formula  system  method  remark  ¹¹⁵In NMR quadrupolar coupling parameter C_Q [MHz]
a-InGaZnO₄ at a low density of 5.24 g/cm³  In atom (bonded to 6 O at 2.07 to 2.39 Å), defect-free quenched configuration #6  LAK on r²SCAN geometries  such values missed their lab check, which had only other elements; a learned potential made the glass  218